DFT results

* Zr$_2$SnGeO$_8$ in I$\bar{4}$2m: MACE-MPA-0 (machine-learned potential) (remark: doubtful: the cell and its end members may not have kept one structure) mixing enthalpy with respect to I$\bar{4}$2m Zr$_3$GeO$_8$ and I$\bar{4}$2m Sn$_3$GeO$_8$ 18.76 meV/atom
* ZrSn$_2$GeO$_8$ in I$\bar{4}$: GGA-PBE (remark: doubtful: the cell and its end members may not have kept one structure) mixing enthalpy with respect to I$\bar{4}$2m Zr$_3$GeO$_8$ and I$\bar{4}$2m Sn$_3$GeO$_8$ 6.181 meV/atom